DFT results

DFT-r2SCAN gives Mg4Zn4TeSe5S2 (space group I-42m) a misfit strain for the best simple symmetry-preserving match to GaAs(001) of 2.3 %.